I41/a BaWO4(112) on I-4 Cu2ZnSnS4(001), fit 3 was studied in r2SCAN+rVV10, where its work of separation per unit area equals 0.778 J/m2, its shortest nearest-neighbour distance across the interface equals 2.05 Å and its interface dipole potential equals -0.881 eV.
LiC(101) [Immm]/GaAs(110) [F-43m] was studied in r2SCAN+rVV10, where its work of separation per unit area equals 0.538 J/m2, its shortest nearest-neighbour distance across the interface equals 2.03 Å and its interface dipole potential equals -1.30 eV.
HoHg(100) [Pm-3m]/Cu(100) [Fm-3m], fit 3 was studied in r2SCAN+rVV10, where its work of separation per unit area equals 3.27 J/m2, its shortest nearest-neighbour distance across the interface equals 2.88 Å and its contact potential difference Φ(film) − Φ(substrate) equals -1.18 eV.
Within r2SCAN+rVV10, Al(111) [Fm-3m]/InBi(001) [P4/nmm] is found to have a work of separation per unit area of 0.650 J/m2, a shortest nearest-neighbour distance across the interface of 2.99 Å and a contact potential difference Φ(film) − Φ(substrate) of -0.367 eV.